Compound  Space group  System  Method  Remark  Result
Hf3TiN4  I4/mmm  +2.4% biaxial strain in (001), no Poisson relaxation  GGA-PBE  -  nearest-neighbor distance averaged over all atoms 2.237 Å; shortest bond length from N to its first coordination sphere 2.236 Å; maximum first-shell N–neighbour separation r_max 2.295 Å
Ba2SrTi3O9  Cmmm  -  rigid-ion Morse (force field)  -  compression modulus 164 GPa
SnGe  Pmma  -0.8% strain applied along the [100] axis  GGA-PBEsol  doubtful  DOS within ~0.2 eV of EF 0.098 states/eV per atom
Ag2CoSn  Pm  spin-polarized, FM  WC  -  DOS within ~0.4 eV of EF 0.779 states/eV per atom; spin polarization near EF -55.91 %; largest local magnetic moment (spin contribution) 1.408 μB
Al8P3As5  Amm2  -  GGA-PBEsol  -  orientationally averaged effective hole mass (harmonic average) 0.290 m₀
TiV3O6  R3  -0.5% biaxial strain in the (0001) plane  MACE-MPA-0 (machine-learned potential)  -  strain energy 0.485 meV/atom; direction-averaged in-plane stress σip (positive for tension) -1.437 GPa
GaAlSb2  Pmn2_1  -  SevenNet-l3i5 (machine-learned potential)  -  volume per atom 29.9 Å^3/atom
In3AlO6  R3  -  GGA-PBEsol  -  volume per atom 11.6 Å^3/atom
Sc4AlN5  R-3m  -  GGA-PBE  -  lattice parameter a 3.142 Å; cell length c 38.32 Å; theoretical density 4.209 g/cc; nearest-neighbor distance averaged over all atoms 2.209 Å; shortest bond length from Al to its first coordination sphere 2.138 Å; maximum first-shell Al–neighbour separation r_max 2.138 Å
In4P2AsSb  P-4m2  P = 2 GPa  PBE+D4  without LO-TO splitting  highest optical phonon frequency at Γ 317 1/cm
TaVO5  P2_1/m  -1% strain applied along the [100] axis  PET-OMat-S (machine-learned potential)  -  strain energy 0.648 meV/atom; uniaxial stress σ (positive in tension) -1.672 GPa
AgCu3O2  R-3m  -  GGA-PBEsol  -  Debye temperature from elastic wave velocities 178.8 K